Calculated properties

Formula  Space group  Case  Functional  Remark  Principal ⁹¹Zr hyperfine value (smallest in size) [MHz]  Principal ⁹¹Zr hyperfine value (middle in size) [MHz]  Principal ⁹¹Zr hyperfine value (largest in size) [MHz]
monoclinic ZrO<sub>2</sub>  P2<sub>1</sub>/c  Sr–Nb complex (Sr<sub>Zr</sub>–Nb<sub>Zr</sub>), charge -2, spin 1/2, about C1 symmetry, nucleus: Zr with 7 O at 1.99 to 2.31 Å, 3.92 Å from the atom with the most spin  HSE06  hardly checked against measurements for such a metal; the isotropic part is numerically unsure by about 3 MHz; the isotropic part lacks core polarization  2.40  3.73  5.19
ordered Hf<sub>0.5</sub>Zr<sub>0.5</sub>O<sub>2</sub>  Pc  vacancy–La complex (V<sub>O</sub>–La<sub>Hf</sub>), polar orthorhombic phase, Hf and Zr in alternate (001) planes, charge -2, spin 1/2, on the O site with 2 Hf and 1 Zr at a mean 2.11 Å, about C1 symmetry, nucleus: Zr with 6 O at 2.05 to 2.38 Å, 5.06 Å from the atom with the most spin  HSE06  hardly checked against measurements for such a metal; much of the isotropic part may be the PAW potential's error; the isotropic part is numerically unsure by about 3 MHz; the orbital term is left out, and may be large; the isotropic part lacks core polarization  18.4  20.4  23.0